Calculated properties

| Formula | Symmetry | Functional | Result |
|---|---|---|---|
| C10H7F2MnO2 | P-1 | r2SCAN+rVV10 | magnetic moment per atom 0.00 μB per atom |
| LaPdSnGe | #63 | DFT-r2SCAN | number of electrons in occupied 5s states per Sn atom 1.3; occupied Sn 5s band centre relative to E_F -7.75 eV; number of electrons in occupied 5p states per Sn atom 2.8; occupied Sn 5p band centre relative to E_F -2.65 eV; number of electrons in occupied 4s states per Ge atom 1.4; occupied Ge 4s band centre relative to E_F -8.75 eV |
| VCrRuAl | F-43m | DFT-r2SCAN | absorption cross section per particle volume (C_abs/V) for a small sphere immersed in water, 400 to 700 nm 7.7 μm²/μm³; absorption cross section per particle volume (C_abs/V) for a small sphere immersed in water, 700 to 1350 nm 3.6 μm²/μm³ |
| ErNi₂Ge₂ | #139 | DFT-r2SCAN | worst-axis ρ_0λ 12.4 ×10⁻¹⁶ Ω m² |
| Ta2NbW5 | I4/mmm | DFT-r2SCAN | interband ε_2 at 0.5 eV 52; interband ε_2 at 0.75 eV 32; interband ε_2 at 1 eV 25; interband ε_2 at 1.25 eV 26; interband ε_2 at 1.5 eV 28; interband ε_2 at 2 eV 18 |
| Fe3PdAs4 | Pm | DFT-r2SCAN | average Fe Bader charge 0.52 e; average Pd Bader charge -0.11 e; average As Bader charge -0.37 e |
| SrPt2GaGe | P4/nmm | DFT-r2SCAN | E_form -0.88 eV/atom |
| TiV₂Ga | #40 | DFT-r2SCAN | worst-axis ρ_0λ 28.2 ×10⁻¹⁶ Ω m² |